DFT results

pristine W(110) after an uptake of 3.5 O atoms nm⁻², recoil ejection of O from the surface, kick along the outward normal to the O atom, which has 3 O-W bonds to the surface and is outermost, 0.85 nm² cell at 0 K, one trajectory after a recoil of 7.79 eV | r2SCAN molecular dynamics | perpendicular kinetic energy E⊥ of O at 5.76 fs 6.14 eV | perpendicular kinetic energy E⊥ of O at 12.8 fs 3.35 eV | perpendicular kinetic energy E⊥ of O at 22.95 fs 1.53 eV | perpendicular kinetic energy E⊥ of O at 34.67 fs 0.90 eV | perpendicular kinetic energy E⊥ of O at 52.25 fs 0.56 eV | perpendicular kinetic energy E⊥ of O at 73.25 fs 0.40 eV